DFT results

formula & system & functional & remark & result \\
\hline
amorphous SiO2 with 4.1 OH/nm² & reaction O-H* + MoO2Cl2 → O-MoO2Cl* + HCl at a full inhibitor layer of (dimethylamino)dimethyl(3,3,3-trifluoropropyl)silane (bound by SiMe2(C2H4CF3)(NMe2) + H* → SiC5H10F3* + C2H7N; 2.1 per nm²), less one molecule per cell,, 1.45 nm² cell & optB88-vdW//r²SCAN+rVV10 & not checked against measurements; one patch of a glass that a learned potential made; the slab has a lower form & transition-state energy (relative to the separated reactants) 0.03 eV; activation barrier (from the adsorbed state) 0.89 eV; reaction energy (from the separated reactants to the adsorbed products) -0.24 eV; reaction energy (from the separated reactants to the separated products) -0.17 eV \\
TiN(111), with a full layer of O in the places of the next N, and H on one O in three, carrying the product of O-H* + RuCpEt(CO)2 → O-RuEt(CO)2* + CpH & reaction RuEt(CO)2* + H2 → RuH(CO)2* + C2H6, 0.93 nm² cell & r²SCAN+rVV10 & not checked against measurements; the precursor's own reaction is doubtful & reaction energy (from the separated reactants to the adsorbed products) 0.84 eV; reaction energy (from the separated reactants to the separated products) 1.02 eV; desorption energy of the gaseous product 0.18 eV \\
bare tungsten(110) & reaction [C4H9S]* + MoOF4 → F* + [C4H9S]MoOF3* at a full inhibitor layer of butanethiol (bound by BuSH → C4H9S* + ½ H2; 6.1 per nm²), 1.48 nm² cell & rev-vdW-DF2//r²SCAN+rVV10 & not checked against measurements & reaction energy (from the separated reactants to the adsorbed products) -0.90 eV \\
amorphous HfO2 with 6.7 OH/nm² & reaction C6H15Si* + H2O → C6H16OSi + H* at a full inhibitor layer of butyl(dimethylamino)dimethylsilane (bound by SiMe2(nBu)(NMe2) + H* → SiC6H15* + C2H7N; 2.5 per nm²), 1.19 nm² cell & optB88-vdW//r²SCAN+rVV10 & r2SCAN+rVV10 missed its lab check on layers' densities and losses; one patch of a glass that a learned potential made & reaction energy (from the separated reactants to the adsorbed products) -0.19 eV \\